Calculated properties

compound, case, theory, remark, ground-state Bader charge of F [e], "net Bader charge of the core-ionized fluorine atom, core-hole charge included [e]", adsorbate's uptake of Bader electrons in response to core ionisation (overstates the charge transfer)
"hydroxylated (-111) surface of monoclinic HfO2 (2.3 terminal OH/nm², 2.3 bridging OH/nm², 2.3 H2O/nm²)", "F atom (bonded to Hf of the surface; accepting an H bond from O) of reacted NF3 (split into FNO (with O from the slab, with no bond to the surface) and 2 × F (on Hf)), adsorbed at a surface density of 0.76 × 10¹⁴ per cm²", r²SCAN on r²SCAN+rVV10 geometries, other products may be lower, -0.77, 0.00, 0.27